Within r2SCAN, trigonal Mn2Co3Ga [P-3m1] is found to have a bulk modulus of 171 GPa. Within r2SCAN, monoclinic V4CoNi3Cu4 [P2/m] is found to have a formation energy of -0.07 eV atom⁻¹.